When frohbergite (iron ditelluride) is calculated with PBEsol, the density of states within about 0.4 eV of the Fermi level is 0.270 states/eV per atom.
When BiCuOTe (space group P4/nmm, no. 129) is calculated with r²SCAN, the density of states within about 0.4 eV of the Fermi level is 0.075 states/eV per atom.
When 2Ha-tantalum diselenide is calculated with r²SCAN (remark: doubtful), the density of states within about 0.4 eV of the Fermi level is 0.623 states/eV per atom.
When In substituting for Si in Ni2GeSi (space group P21/m) (1 in 8) is calculated with PBE, the density of states within about 0.4 eV of the Fermi level is 0.295 states/eV per atom.
When N at the O position (NO) (6-fold site) in europium titanate (EuTiO3) (space group I4/mcm, no. 140) (16.7% N-doped) is calculated with r²SCAN, the density of states within about 0.4 eV of the Fermi level is 0.506 states/eV per atom, the spin polarisation near the Fermi level is 99.54 %, the net spin moment of the cell is 13 μB and the largest spin moment on one atom is 6.227 μB.
We ran PBEsol on MoTaN2 (space group P-3m1, no. 164) and found that its density of states within about 0.4 eV of the Fermi level is 0.359 states/eV per atom.
We ran LDA on a neutral Se vacancy (VSe) (next to 3 Mo) in MoTaSe2Te2 (space group P3m1, no. 156) (supercell of 24 atoms) and found that its density of states within about 0.4 eV of the Fermi level is 0.555 states/eV per atom.
We ran r²SCAN on Sb at the Ge position (SbGe) in IrMn2Ge (space group F-43m, no. 216) (25% Sb-doped) and found that its density of states within about 0.4 eV of the Fermi level is 0.802 states/eV per atom, its spin polarisation near the Fermi level is -38.18 %, its net spin moment of the cell is 28.08 μB and its largest spin moment on one atom is 3.514 μB.
When NiPtTi2Si2 (space group Pmn21, no. 31) is calculated with r²SCAN, the density of states within about 0.4 eV of the Fermi level is 0.425 states/eV per atom.
When a neutral Pd vacancy (VPd) in Pd2CaSi2 (space group I4/mmm, no. 139) (supercell of 25 atoms) is calculated with PBEsol, the density of states within about 0.4 eV of the Fermi level is 0.512 states/eV per atom.
When NiFe3B2 (space group Fmm2, no. 42) is calculated with revPBE, the density of states within about 0.4 eV of the Fermi level is 0.725 states/eV per atom, the spin polarisation near the Fermi level is -19.17 % and the largest spin moment on one atom is 2.043 μB.
We ran LDA on Ta at the Mo position (TaMo) in MoTiSe4 (space group P-6m2, no. 187) (1 of 4 replaced) and found that its density of states within about 0.4 eV of the Fermi level is 0.467 states/eV per atom.
When a neutral C-on-Sn antisite defect (CSn) (4-fold site) in Sn2Si4C5Ge (space group Pm, no. 6) (supercell of 24 atoms) is calculated with LDA, the density of states within about 0.4 eV of the Fermi level is 0.141 states/eV per atom.
We ran r²SCAN on neutral H in an interstitial position (H(i)) in delta-molybdenum mononitride (space group P63mc, no. 186) (supercell of 32 atoms) and found that its density of states within about 0.4 eV of the Fermi level is 0.373 states/eV per atom.
When a neutral V-on-Mn antisite in VMn (space group Pm-3m) (32-atom cell) is calculated with PBEsol (remark: doubtful: the average over energy may be far from the value at the Fermi level itself, and can even change the other way), the density of states within about 0.4 eV of the Fermi level is 0.545 states/eV per atom.
We ran WC on B2 TiRu (space group Pm-3m) and found that its density of states within about 0.4 eV of the Fermi level is 0.295 states/eV per atom.
When a neutral Ge vacancy (VGe) in ordered TiSi0.5Ge0.5 (space group Pmmm, no. 47) (supercell of 32 atoms) is calculated with r²SCAN, the density of states within about 0.4 eV of the Fermi level is 0.654 states/eV per atom.
We ran RPBE on MoV2TiO8 (space group P-1, no. 2) and found that its density of states within about 0.4 eV of the Fermi level is 0.501 states/eV per atom, its spin polarisation near the Fermi level is 58.95 % and its largest spin moment on one atom is 1.302 μB.
When O at the N position (ON) in Ta6CN2 (space group P-31m, no. 162) (1 of 6 replaced) is calculated with PBEsol, the density of states within about 0.4 eV of the Fermi level is 0.348 states/eV per atom.
When SnAu5 (space group R32, no. 155) is calculated with PBE (remark: doubtful), the density of states within about 0.4 eV of the Fermi level is 0.269 states/eV per atom.
When SnHfS4 (space group C2/m, no. 12) is calculated with PBE+D3(BJ), the density of states within about 0.4 eV of the Fermi level is 0.100 states/eV per atom.
We ran WC on a sheet of W2ReS5Se (remark: doubtful) and found that its density of states within about 0.4 eV of the Fermi level is 0.392 states/eV per atom.
We ran PW91 on C15b Ni5Zr (remark: doubtful) and found that its density of states within about 0.4 eV of the Fermi level is 1.085 states/eV per atom and its spin polarisation near the Fermi level is -6.64 %.
We ran PBE+rVV10L on isoferroplatinum (FePt3) (remark: not the ground state; doubtful) and found that its density of states within about 0.4 eV of the Fermi level is 1.037 states/eV per atom and its spin polarisation near the Fermi level is -34.48 %.